Computed values

When Ti2NbMoSe8 in Cm is calculated with HSE06 (remark: doubtful: it includes the strain energy of another functional's geometry), the ΔEf is -0.9 eV/atom.
When Ba1 Ca2 Ga4 in #71 is calculated with vdW-DF2, the ΔEf is -0.5 eV/atom.